DFT results

When NiRuSi (P3m1) is calculated with MACE-MPA-0 (machine-learned potential), the Voigt–Reuss–Hill shear modulus is 39.25 GPa, the Hill Young's modulus EH is 111.6 GPa, the elastic stiffness constant C11 is 359.5 GPa, the elastic stiffness constant C12 is 249.8 GPa, the elastic stiffness constant C13 is 156.4 GPa and the elastic stiffness constant C33 is 326.8 GPa.

When In₂Ba₄TeSe₇ (P1) is calculated with PET-OMAD-S (machine-learned potential), the Voigt–Reuss–Hill shear modulus is 14.26 GPa, the Hill Young's modulus EH is 37.20 GPa, the highest zone-center phonon frequency of the computed cell is 227.8 cm⁻¹, the Poisson's ratio (Hill) is 0.304, the longitudinal acoustic velocity (polycrystalline average) is 3.026 km/s and the S-wave velocity of the polycrystalline material is 1.606 km/s.

We ran PBEsol on Ag₂Pt₄Se₅S (Cm) and found that its Voigt–Reuss–Hill shear modulus is 22.79 GPa, its Hill Young's modulus EH is 61.47 GPa, its highest zone-center phonon frequency of the computed cell is 338.3 cm⁻¹, its ΔH_mix relative to Pt₂AgSe₃ (P3̄m1) and Pt₂AgS₃ (P3̄m1) is 2.918 meV atom⁻¹, its Poisson's ratio (Hill) is 0.348 and its longitudinal acoustic velocity (polycrystalline average) is 3.124 km/s.

We ran PET-OMat-S (machine-learned potential) on InMg₂AsN₄ (Pmn2₁) and found that its Voigt–Reuss–Hill shear modulus is 71.47 GPa, its Hill Young's modulus EH is 180.3 GPa, its highest zone-center phonon frequency of the computed cell is 737.1 cm⁻¹, its Poisson's ratio (Hill) is 0.261, its longitudinal acoustic velocity (polycrystalline average) is 6.909 km/s and its S-wave velocity of the polycrystalline material is 3.928 km/s.

When NiCu6 (C2/m) is calculated with MACE-MPA-0 (machine-learned potential), the Voigt–Reuss–Hill shear modulus is 51.55 GPa, the Hill Young's modulus EH is 137.5 GPa, the Poisson's ratio (Hill) is 0.334, the longitudinal acoustic velocity (polycrystalline average) is 4.844 km/s, the S-wave velocity of the polycrystalline material is 2.419 km/s and the θD from elastic constants is 354.4 K.

We ran PET-MAD-S 1.6 (machine-learned potential) on AuPd₂Hf₂ (Cmcm) (remark: doubtful) and found that its Voigt–Reuss–Hill shear modulus is 50.72 GPa, its Hill Young's modulus EH is 136.5 GPa, its Poisson's ratio (Hill) is 0.345, its longitudinal acoustic velocity (polycrystalline average) is 3.882 km/s, its S-wave velocity of the polycrystalline material is 1.888 km/s and its θD from elastic constants is 241.4 K.

When HgZn2Te3 (Imm2) is calculated with Stillinger-Weber (force field), the Voigt–Reuss–Hill shear modulus is 17.77 GPa, the Hill Young's modulus EH is 47.48 GPa, the Poisson's ratio (Hill) is 0.336, the longitudinal acoustic velocity (polycrystalline average) is 3.308 km/s, the S-wave velocity of the polycrystalline material is 1.644 km/s and the θD from elastic constants is 176.7 K.

When Rb2ZrSb2 (Ibam) is calculated with PET-OMat-S (machine-learned potential), the Voigt–Reuss–Hill shear modulus is 5.71 GPa, the Hill Young's modulus EH is 15.18 GPa, the highest zone-center phonon frequency of the computed cell is 234.2 cm⁻¹, the Poisson's ratio (Hill) is 0.330, the longitudinal acoustic velocity (polycrystalline average) is 2.449 km/s and the S-wave velocity of the polycrystalline material is 1.234 km/s.

When Ag₅Pt₃Ni (Imm2) is calculated with SevenNet-l3i5 (machine-learned potential), the Voigt–Reuss–Hill shear modulus is 30.55 GPa, the Hill Young's modulus EH is 84.90 GPa, the highest zone-center phonon frequency of the computed cell is 168.4 cm⁻¹, the ΔH_mix relative to Ni₄Ag₅ (I4/mmm) and Pt₄Ag₅ (I4/mmm) is -30.86 meV atom⁻¹, the Poisson's ratio (Hill) is 0.390 and the longitudinal acoustic velocity (polycrystalline average) is 3.577 km/s.

When Sc4SiGeO10 (I-4m2) is calculated with rigid-ion Morse (force field), the Voigt–Reuss–Hill shear modulus is 91.76 GPa, the Hill Young's modulus EH is 235.4 GPa, the highest zone-center phonon frequency of the computed cell is 1012 cm⁻¹, the ΔH_mix relative to Sc₂SiO₅ (I41/amd) and Sc₂GeO₅ (I41/amd) is 5.276 meV atom⁻¹, the Poisson's ratio (Hill) is 0.283 and the longitudinal acoustic velocity (polycrystalline average) is 9.198 km/s.

We ran PET-OMAD-S (machine-learned potential) on Be₂CdSeS₂ (Cc) and found that its Voigt–Reuss–Hill shear modulus is 38.51 GPa, its Hill Young's modulus EH is 98.44 GPa, its highest zone-center phonon frequency of the computed cell is 546.1 cm⁻¹, its ΔH_mix relative to CdBe₂S₃ (Cc) and CdBe₂Se₃ (Cc) is 15.01 meV atom⁻¹, its Poisson's ratio (Hill) is 0.278 and its longitudinal acoustic velocity (polycrystalline average) is 5.450 km/s.

We ran MACE-MPA-0 (machine-learned potential) on Cu₂YO₄ (I4₁/a) and found that its Voigt–Reuss–Hill shear modulus is 53.12 GPa, its Hill Young's modulus EH is 142.4 GPa, its elastic stiffness constant C11 is 205.3 GPa, its elastic stiffness constant C12 is 103.7 GPa, its elastic stiffness constant C13 is 101.8 GPa and its elastic stiffness constant C33 is 341.7 GPa.

We ran PET-OMat-S (machine-learned potential) on ZnMn₈Ti₂Hf (P3m1) and found that its Voigt–Reuss–Hill shear modulus is 60.48 GPa, its Hill Young's modulus EH is 162.4 GPa, its elastic stiffness constant C11 is 260.4 GPa, its elastic stiffness constant C12 is 146.7 GPa, its elastic stiffness constant C13 is 121.4 GPa and its elastic stiffness constant C33 is 250.7 GPa.

We ran PET-OMat-S (machine-learned potential) on MgAg2TeSe4 (Imma) and found that its Voigt–Reuss–Hill shear modulus is 17.69 GPa, its Hill Young's modulus EH is 48.30 GPa, its Poisson's ratio (Hill) is 0.365, its longitudinal acoustic velocity (polycrystalline average) is 3.659 km/s, its S-wave velocity of the polycrystalline material is 1.687 km/s and its θD from elastic constants is 199.5 K.

When Au3Sn4 (C2/m) is calculated with SevenNet-l3i5 (machine-learned potential), the Voigt–Reuss–Hill shear modulus is 6.95 GPa, the Hill Young's modulus EH is 20.12 GPa, the elastic stiffness constant C11 is 72.57 GPa, the elastic stiffness constant C12 is 54.44 GPa, the elastic stiffness constant C13 is 62.77 GPa and the elastic stiffness constant C33 is 77.50 GPa.

When MgLiH₃ (R3̄) is calculated with PET-OMat-S+D3(BJ) (machine-learned potential), the Voigt–Reuss–Hill shear modulus is 39.25 GPa, the Hill Young's modulus EH is 89.56 GPa, the elastic stiffness constant C11 is 98.99 GPa, the elastic stiffness constant C12 is 32.74 GPa, the elastic stiffness constant C13 is 2.71 GPa and the elastic stiffness constant C33 is 102.2 GPa.

We ran EAM (force field) on Ta2Pt (I4/mcm) and found that its Voigt–Reuss–Hill shear modulus is 59.70 GPa, its Hill Young's modulus EH is 162.5 GPa, its elastic stiffness constant C11 is 270.5 GPa, its elastic stiffness constant C12 is 195.5 GPa, its elastic stiffness constant C13 is 146.9 GPa and its elastic stiffness constant C33 is 249.1 GPa.

We ran PET-OMat-S (machine-learned potential) on HgAg₇Sc₂Y₂ (P1) and found that its Voigt–Reuss–Hill shear modulus is 31.08 GPa, its Hill Young's modulus EH is 82.19 GPa, its highest zone-center phonon frequency of the computed cell is 203.4 cm⁻¹, its Poisson's ratio (Hill) is 0.322, its longitudinal acoustic velocity (polycrystalline average) is 3.803 km/s and its S-wave velocity of the polycrystalline material is 1.947 km/s.

When Cs2Li2CdHgSe4 (C222) is calculated with r²SCAN, the Voigt–Reuss–Hill shear modulus is 14.42 GPa, the Hill Young's modulus EH is 36.08 GPa, the highest zone-center phonon frequency of the computed cell is 319.2 cm⁻¹, the ΔH_mix relative to CsLiHgSe₂ (I4̄m2) and CsLiCdSe₂ (I4̄m2) is 0.450 meV atom⁻¹, the Poisson's ratio (Hill) is 0.252 and the longitudinal acoustic velocity (polycrystalline average) is 2.884 km/s.

When Pb₃GeSe₄ (Pm) is calculated with rVV10, the Voigt–Reuss–Hill shear modulus is 13.45 GPa, the Hill Young's modulus EH is 34.62 GPa, the highest zone-center phonon frequency of the computed cell is 197.1 cm⁻¹, the ΔH_mix relative to GeSe (R3̄m) and PbSe (R3̄m) is 15.54 meV atom⁻¹ and the Poisson's ratio (Hill) is 0.286.

We ran PET-OMAD-S (machine-learned potential) on Sc₄SbBi₃ (P2/c) and found that its Voigt–Reuss–Hill shear modulus is 34.97 GPa, its Hill Young's modulus EH is 88.50 GPa and its Poisson's ratio (Hill) is 0.266.

We ran PET-OMAD-S (machine-learned potential) on WVTi (P4/nmm) and found that its Voigt–Reuss–Hill shear modulus is 29.01 GPa, its Hill Young's modulus EH is 81.98 GPa, its elastic stiffness constant C11 is 231.4 GPa, its elastic stiffness constant C12 is 131.5 GPa, its elastic stiffness constant C13 is 121.8 GPa and its elastic stiffness constant C33 is 204.3 GPa.

When MnNb2Ge (Ama2) is calculated with PET-OMat-S (machine-learned potential), the Voigt–Reuss–Hill shear modulus is 74.34 GPa, the Hill Young's modulus EH is 195.2 GPa, the highest zone-center phonon frequency of the computed cell is 310.7 cm⁻¹, the ΔH_mix relative to Mn₃Ge (Pm3̄n) and Nb₃Ge (Pm3̄n) is 27.04 meV atom⁻¹, the Poisson's ratio (Hill) is 0.313 and the longitudinal acoustic velocity (polycrystalline average) is 5.702 km/s.

When CaCo2Sn2 (I4/mmm) is calculated with PET-OMat-S (machine-learned potential), the Voigt–Reuss–Hill shear modulus is 28.12 GPa, the Hill Young's modulus EH is 74.75 GPa, the elastic stiffness constant C11 is 109.7 GPa, the elastic stiffness constant C12 is 43.41 GPa, the elastic stiffness constant C13 is 59.01 GPa and the elastic stiffness constant C33 is 117.2 GPa.